Calculated properties

| Compound | Symmetry | Method | Formation energy referenced to the F-43m phases of TiNbWAl and TiTaWAl [meV atom⁻¹] |
|---|---|---|---|
| Ti3Ta2NbW3Al3 | Imm2 | r2SCAN meta-GGA | -0.134 |